DFT results

At the r²SCAN level, Ac2Al2Ge in Cmcm shows a nearest neighbours (Al–Al) of 2.62 Å, a nearest neighbours (Al–Ge) of 2.62 Å, a nearest neighbours (Ac–Ge) of 3.34 Å and a nearest neighbours (Ac–Al) of 3.38 Å.

According to r2SCAN+U+rVV10, TlVHCl6 in P1 has a calculated least direct gap of 1.15 eV and a calculated band gap with spin-orbit coupling of 1.09 eV.

According to r²SCAN, Y3Cu2In9 in Immm has a mean Bader charge (Y) of 1.54 e, a mean Bader charge (Cu) of -0.46 e and a mean Bader charge (In) of -0.41 e.

According to r²SCAN, GaRhMoO6 in P42nm has an energy above hull of 43 meV/atom, a cohesive energy of 5.15 eV/atom and a density of 6.39 g/cm³.